Computed values

- RuSi (Pm-3m), dissolved La, rich limits set by the pure elements or spontaneous vacancies, ignoring other compounds: RPBE on r²SCAN geometries (remark: the same calculation in r2SCAN missed its lab check; this route is in doubt) equilibrium activation energy Q for diffusion via Ru vacancies in the Ru-rich limit, measured from its lowest-energy site 5.39 eV, equilibrium Ea for Ru-vacancy-assisted diffusion from the ground-state site, Si-rich 3.98 eV
- cubic RuTi (Pm3̄m), Na dissolved, rich limits set by the pure elements or spontaneous vacancies, ignoring other compounds: PBEsol on r²SCAN geometries (remark: the same calculation in r2SCAN missed its lab check; this route is in doubt) equilibrium activation energy Q for diffusion via Ru vacancies in the Ru-rich limit, measured from its lowest-energy site 8.76 eV, equilibrium Ea for Ru-vacancy-assisted diffusion from the ground-state site, Ti-rich 5.13 eV
- tetragonal Ru₂Al₃ (I4/mmm), Re dissolved, rich limits set by the pure elements or spontaneous vacancies, ignoring other compounds: RPBE on r²SCAN geometries (remark: the same calculation in r2SCAN missed its lab check) equilibrium activation energy Q for diffusion via Ru vacancies in the Ru-rich limit, measured from its lowest-energy site 6.08 eV, equilibrium Ea for Al-vacancy-assisted diffusion from the ground-state site, Ru-rich 2.46 eV, equilibrium Ea for Ru-vacancy-assisted diffusion from the ground-state site, Al-rich 3.21 eV, equilibrium activation energy Q for diffusion via Al vacancies in the Al-rich limit, measured from its lowest-energy site 5.20 eV